Formula  Symmetry  System  Theory  Remark  Volume change [%]
fluorine (F)  Fmmm, #69  pressurized to 1 GPa  HSE06+D3  doubtful: two programs disagree under rVV10  -10.23
ordered Mg<sub>0.75</sub>Zn<sub>0.25</sub>Se  R-3m, #166  pressurized to 2.5 GPa  r2SCAN  -  -3.253
nitrogen dioxide (NO<sub>2</sub>)  P-1, #2  pressurized to 2 GPa  HSE06+D3  doubtful: two programs disagree under rVV10  -12.75
CuOSeY  P4/nmm, #129  pressurized to 5 GPa  r2SCAN  -  -4.927
AuPd<sub>2</sub>Zn<sub>3</sub>  P4/mmm, #123  pressurized to 10 GPa  r2SCAN  -  -5.598
ordered AlP<sub>0.5</sub>Sb<sub>0.5</sub>  R3m, #160  pressurized to 1 GPa  r2SCAN  -  -1.406
lithium orthoniobate (Li<sub>3</sub>NbO<sub>4</sub>)  I4/mmm, #139  pressurized to 6 GPa  r2SCAN  -  -4.828
ordered Cs<sub>0.5</sub>Rb<sub>0.5</sub>BrF  I4mm, #107  pressurized to 4 GPa  r2SCAN  -  -12.82
Cu<sub>2</sub>O<sub>3</sub>Sr  Cmmm, #65  pressurized to 5 GPa  PBEsol  -  -5.093
Zn5S4Te  R3m  at 4.5 GPa  HSE06  -  -5.761
lithium indium telluride (LiInTe<sub>2</sub>)  P-3m1, #164  pressurized to 6 GPa  HSE06  -  -11.98
B<sub>2</sub>NP  P-4m2, #115  pressurized to 6 GPa  r2SCAN  -  -2.378
magnesium boron nitride (Mg<sub>3</sub>BN<sub>3</sub>)  P4/mmm, #123  pressurized to 10 GPa  r2SCAN  -  -6.635
CaCl<sub>6</sub>GeNa<sub>2</sub>  R3, #146  pressurized to 2 GPa  r2SCAN  -  -5.784
h-boron nitride  -  pressurized to 2 GPa  r2SCAN+rVV10  -  -4.150
GaYZn  P6<sub>3</sub>mc, #186  pressurized to 4 GPa  r2SCAN  -  -4.461